First-principles data

Calculations on the band of the Si-O stretch of OH bonded to Hf and Si (one mode per cell) at the reacting site before the step O-HfCl3* + H2O → O-HfCl2(OH)* + HCl (earlier: HfCl4 binds at O-H and loses Cl as HCl) on OH-terminated α-cristobalite SiO2(101) with 4.9 single Si-OH groups per nm² (cell covering 1.6 square nanometres) with rev-vdW-DF2 yield a mean length of the stretching bonds of 1.688 Å.